Calculated properties

Crystal, Space group, System, Functional, Nearest C–Ru separation [Å], Nearest C–Ti separation [Å], C–vacancy distance (vacancy on the nearest ideal Ti site) [Å]
RuTi, "Pm-3m, cubic", "V_Ti–C complex, C adjacent to 4 Ru and 1 Ti", r²SCAN, 2.12, 2.17, 1.09